Task: estimate the BEEF-vdW on rev-vdW-DF2 geometries result for an ordered monolayer of the phosphonic acid C4H11O3P (R-PO(OH)2 → RPO3H* + ½ H2, R = butyl) on pristine Cu(100) (molecular coverage 4.51 nm⁻², 2 per periodic cell) (remark: this kind of calculation missed its lab check; such changes were mostly too negative).
Answer: work-function modification Δϕ due to the coating -0.78 eV

Q: What does r2SCAN give for an In atom (bonded to 6 O; 3.32 Å from the defect) at an O vacancy holding one H (charge +1; as H on metal; the missing O was bonded to 3 In and 1 Zn; nearest metals Zn at 2.0 Å, In at 2.0 Å, In at 2.7 Å, In at 3.1 Å and Ga at 3.3 Å) in a-InGaZnO4 model prepared by cooling at 3 K/ps (remark: not checked against measurements; a learned potential made the glass; without the cell's charged background, about 0.2 eV higher per unit of positive charge; with the core hole its sign may differ)?
A: The initial-state indium 1s core-electron binding energy minus its mean value in the film without defects is -0.54 eV and the change in the atom's initial-state In 1s binding energy on introducing the defect is -0.01 eV.

Task: estimate the r2SCAN result for a Ga atom (neighbours O at 1.83, 1.84, 1.85 and 1.86 Å; nearest metal Ga at 3.01 Å; 6.86 Å from the defect) at an O vacancy holding one H (charge 0; as H on metal; the missing O was bonded to 1 In and 2 Ga; nearest metals Ga at 1.8 Å, In at 2.1 Å, Ga at 2.7 Å, Ga at 3.5 Å and Ga at 3.6 Å) in amorphous oxide of In and Ga in the atomic ratio 1:5 (remark: not checked against measurements; a learned potential made the glass; it may ionize in a larger cell; this method's Ga and In couplings were 30 to 70% too small in two measured radicals; the isotropic part lacks core polarization; this form is never the stable one in HSE06).
Answer: ⁶⁹Ga isotropic HFC constant 260 MHz, smallest-magnitude ⁶⁹Ga A-tensor principal value 256 MHz, intermediate-magnitude principal value of the ⁶⁹Ga hyperfine tensor 257 MHz and largest-magnitude principal value of the ⁶⁹Ga hyperfine tensor 267 MHz

Q: What does r2SCAN+rVV10 give for an unsupported 2-cation-layer ZrO2 (-111) slab cleaved from the monoclinic P21/c phase (per face and per 44 Å² cell: 4 O exchanged, each for 2 F) (remark: not checked against measurements; it may have no barrier to the lower form; only metastable)?
A: The ⟨q_Bader⟩ of cations in cation layer 1 (numbered from the higher-E_vac side) is 2.75 e and the ⟨q_Bader⟩ of cations in cation layer 2 (numbered from the higher-E_vac side) is 2.75 e.

Task: estimate the PBE0-D3(BJ) result for gaseous [NbI5]2.
Answer: smallest Nb-I interatomic distance, central atom to ligand 2.637 Å, maximum centre–ligand Nb–I bond distance 2.923 Å, q_IAO of the central Nb 0.75 e, net Bader charge on the Nb center 1.81 e and spacing between the two central atoms 4.524 Å

Task: estimate the rev-vdW-DF2 result for the elementary step CH2* + O* → CH* + OH* on Ir(111) (remark: this method missed its lab check).
Answer: energy barrier measured from the isolated adsorbed reactants 1.30 eV

Task: estimate the rev-vdW-DF2 result for solid Mo(C4H6)3 (C4H6 has SMILES C=CC=C) (molecular crystal, P63/m, Z = 2 (primitive cell), ordered model of the disordered structure) (remark: this method missed its lab check on differences between like compounds; probably too high, as the crystal has no thermal expansion or disorder).
Answer: molar sublimation entropy Δ_subS_m(298 K, 1 bar) 179 J/(mol K)

Task: estimate the r2SCAN-D4//ωB97X-D3(BJ) result for gaseous ReO2Me (name: methyldioxorhenium) (remark: not checked against measurements).
Answer: adiabatic IE 8.70 eV, E(neutral) − E(anion) with both at the neutral equilibrium geometry 1.35 eV, adiabatic electron affinity (AEA) 1.99 eV and vertical photodetachment energy of the anion 2.22 eV